First-principles data

methylated amorphous SiO₂ as a model for SiOCH, with 2.8 Si–CH₃ nm⁻² and 1.4 OH nm⁻², reaction O-H* + Mo(C6H6)2 → O-Mo(C6H6)(C6H6·H)*, supercell area of 1.45 nm² by HSE06-D3(BJ)//r2SCAN+rVV10 (remark: r2SCAN+rVV10 missed its lab check on barriers; a lower path may exist; one patch of a glass that a learned potential made; the slab may have a lower form) -> activation barrier from the adsorbed state 1.63 eV
H/Si(110) (1 H on each first-layer Si), reaction Si-H* + SiMe3(NMe2) → Si-NMe2* + SiHMe3 (SiMe3(NMe2) = (dimethylamino)trimethylsilane), supercell area of 1.25 nm² by HSE06-D3(BJ)//r2SCAN+rVV10 (remark: r2SCAN+rVV10 missed its lab check on barriers) -> activation barrier from the adsorbed state 2.26 eV, TS energy relative to separated reactants 1.74 eV